Simulation summary

According to DFT-r2SCAN, the (120) surface of Ta4Rh5Sb5 (I-4) (ending in Ta4Rh5Sb5 over Ta4Rh5Sb5, from the bulk band edges) has an electron affinity of 3.68 eV.
According to r2SCAN+rVV10, a dilute Mn dopant in ordered InSb$_{0.75}$As$_{0.25}$ (P-43m, No. 215) (remark: it replaces In; with a chemical potential of -0.4 eV for the replaced atom) has an enthalpy of dissolution of the solute from its elemental form of 0.30 eV.